## α-cristobalite SiO2(101) with 4.9 single silanols per nm², Mo atom (in C10H26MoN3O; bonded to 3 N and O, and to O of the surface) of the adsorbed product of the step O-Mo(NtBu)2(NMe2)* + H2O → O-Mo(NtBu)(NHtBu)(NMe2)(OH)* (earlier: Mo(NtBu)2(NMe2)2 binds at O-H and loses NMe2 as HNMe2), coverage 0.61 per nm²
r2SCAN ΔSCF on r2SCAN+rVV10 geometries results
remark: its lab check passed, but had no case like this; its calibration, in a metal, may not carry over; the product may have lower forms; functionals disagree widely; less sure for a transition metal in a compound
Mo 3d5/2 BE (vs. E$_{vac}$ of the adsorbate-free surface, one-point calibration to experiment): 236.90 eV

## cuprite (cuprous oxide), Zn$_\text{Cu}$-Zn$_\text{Cu}$ complex, charge 0, atom: Zn with 2 O at 1.96 Å and 1 Zn at 2.34 Å, part of the defect
r2SCAN ΔSCF results
remark: such values missed their lab check, which had only other elements
initial-state term of ΔE$_B$(Zn 2p) (reference: Zn on the Cu site, defect charge +1): -1.56 eV

## bare RuO2(110), ordered monolayer of the carboxylic acid C13H26O2 (R-COOH → RCOO* + H*, R = dodecyl, H* on a surface anion), 5.1 molecules per nm², 2 per cell
rev-vdW-DF2 results
remark: this kind of calculation missed its lab check; r2SCAN+rVV10's magnetism here may be an artefact; such tilts were far too large; not every molecule is bonded to the surface; protons moved, so the layer isn't quite the equation's product; without spin, though the layer may be magnetic
average angle between the molecular tails and the surface normal: 26.5 deg

## monoclinic hafnium oxide (P2$_1$/c), In$_\text{Hf}$-N$_\text{O}$ complex, charge -1, spin 1/2, on the O site with 3 Hf at a mean 2.08 Å, about C1 symmetry, nucleus: O with 3 Hf at 2.04 to 2.14 Å, 2.81 Å from the atom with the most spin
r2SCAN on HSE06 geometries results
remark: this charge is never the stable one
¹⁷O quadrupole coupling constant: -0.58 MHz
Voronoi atomic spin population ρ: 0.034 electrons

## F-exchanged Ge(111):H (one H per top Ge atom) with 4.8 H per nm² converted to F, removal of one surface atom as GeF(g), in-plane supercell area: 1.25 nm2
HSE06//r2SCAN+rVV10 results
remark: not checked against measurements; an upper bound; its electronic state is in doubt
lowest-energy removal cost among the sites examined, any ligands taken off the surface: 4.55 eV

## pristine Ru(0001) slab, band of the torsion of CH3 bonded to C (the higher in wavenumber of 2 such; one mode per cell) at the reacting site after the step SiH3(NiPr2) → SiH3* + NiPr2*, slab model with a cell area of 1.0 nm²
PBEsol results
remark: not checked against measurements; the product may have lower forms
per-cell infrared absorption intensity for light polarized normal to the surface: 0.3 km/mol

## gas-phase ligand exchange Ti(CH3)2Cp2 + AlCl3 → Ti(CH3)Cp2Cl + Al(CH3)Cl2
ωB97M-V//ωB97X-D3(BJ) results
remark: not checked against measurements
Δ$_r$H(298 K): -46.0 kJ/mol
Gibbs free energy of reaction at 100 °C and 1 bar: -53.5 kJ/mol
Gibbs free energy of reaction at 200 °C and 1 bar: -55.1 kJ/mol
Gibbs free energy of reaction at 300 °C and 1 bar: -56.5 kJ/mol
Gibbs free energy of reaction at 400 °C and 1 bar: -57.9 kJ/mol

## amorphous In-Ga-Zn-O (In:Ga:Zn = 2:3:1), H on metal at interstitial H (charge -1)
HSE06 on r2SCAN geometries results
remark: such values missed their lab check, which had only other elements; a learned potential made the glass; some sites aren't minima in HSE06; some sites include a lasting rearrangement of the glass; most sites probably have a lower form
²H NQCC magnitude abs(C_Q), averaged over the 6 sites where it is bonded to 2 In: 0.057 MHz
size of the quadrupole coupling C_Q of ²H, mean over the 9 sites where it's bonded to 1 In and 1 Ga: 0.064 MHz

## (0001) surface of β-Si$_3$N$_4$ with OH and NH coverages of 6.0 and 6.0 nm⁻², surface N atom (bonded to 2 H and 2 Si; donating an H bond to F, donating 2 H bonds to O; 1.3 Å below the adsorbate-free surface's top heavy atom) beside intact adsorbed MoF6, at a coverage of 0.67/nm²
r2SCAN ΔSCF on r2SCAN+rVV10 geometries results
remark: its lab check passed, but had no case like this; the surface is metastable, as it has a lower form; a bond of the surface opens
N 1s BE (vs. E$_{vac}$ of the adsorbate-free surface, one-point calibration to experiment): 405.71 eV
ΔBE(N 1s) vs. the substrate peak: 2.89 eV
N 1s initial-state shift vs. the substrate line: 2.20 eV
final-state component of the N 1s CLS (referenced to the substrate line): 0.69 eV

## scandium-doped Hf$_{0.75}$Zr$_{0.25}$O$_2$ in the polar Pca2_1 phase, Sc on 12.5% of cation sites with compensating V_O on 3.12% of O sites, 0 GPa, Hf$_{21}$Zr$_7$Sc$_4$O$_{62}$ quasirandom supercell, single configuration
LDA results
remark: not checked against measurements; the polar phase is strongly distorted
tr(ε$_∞$)/3: 5.17

## a bilayer of GaSe-type Ga2SSe (S-Ga-Ga-Se from the bottom) on SnS2 in AbC BccB stacking, sites lettered from the bottom, anions in capitals, strained to a common lattice
optB86b-vdW results
remark: not checked against measurements
VBM relative to the vacuum level above: -5.972 eV
E$_{CBM}$ w.r.t. the vacuum above the top surface: -5.119 eV

## bare Si(100) in the p(2×2) buckled-dimer reconstruction, Hf atom (bonded to 4 N, and to 2 Si of the surface) of intact adsorbed Hf(NEtMe)4, at a coverage of 0.42/nm²
r2SCAN ΔSCF on r2SCAN+rVV10 geometries results
remark: not checked against measurements; less sure for a transition metal in a compound
initial-state effect on the Hf 4f7/2 BE shift, referenced to Hf with 4 N neighbours in gas-phase tetrakis(ethylmethylamido)hafnium: 2.80 eV